Simulation summary

O12P4Sn (Pbcn, #60) was studied in HSE06, where its computed band gap Eg equals 5.69 eV.
Measurements on Zr (Im-3m) find a band gap of 0 eV (β (bcc), metallic, no gap). Within r2SCAN, body-centered cubic zirconium is found to have a computed band gap Eg of 0.00 eV.
BiGaO3 (Pcca) was studied in DD-r2SCANH with spin-orbit coupling, where its computed band gap Eg equals 3.61 eV.
Within HSE06, N6Sc8Zr (R-3, #148) is found to have a computed band gap Eg of 0.00 eV.
Within r2SCAN, DyGa3 (Pm-3m, #221) (remark: 4f levels left out) is found to have a computed band gap Eg of 0.00 eV.
Within r2SCAN, CHf2 (P-3m1, #164) is found to have a computed band gap Eg of 0.00 eV.
Si2Te (Cmcm, #63) was studied in r2SCANh, where its computed band gap Eg equals 0.17 eV.
Pt2S2Sc7 (C2/m, #12) was studied in HSE06, where its computed band gap Eg equals 0.00 eV.